Calculated properties

According to r²SCAN ΔSCF on r²SCAN+rVV10 geometries, a surface Ni atom (bonded to H, 6 Al and 4 Ni; 0.1 Å below the adsorbate-free surface's top heavy atom) beside reacted GeH4 (split into GeH3 (on Ni) and H (on Ni)) on bare NiAl(110) (coverage 1.08 per nm²) (remark: its lab check passed, but had no case like this; other products may be lower) has a Ni 2p3/2 binding energy (referenced to the Fermi level, calibrated to one measured line) of 852.73 eV, a Ni 2p3/2 CLS relative to the substrate component of -0.14 eV, a Ni 2p3/2 initial-state shift vs. the substrate line of -0.15 eV and a final-state component of the Ni 2p3/2 CLS (referenced to the substrate line) of 0.01 eV.